[GGA-PBEsol] H diffusion along the Σ11 (113)[1-10] symmetric tilt grain boundary in fcc Al (remark: the same calculation in r2SCAN missed its lab check): energy of the substitutional H above the most stable state of H there = 0.49 eV, energy of the interstitial H above the most stable state of H there = 0.00 eV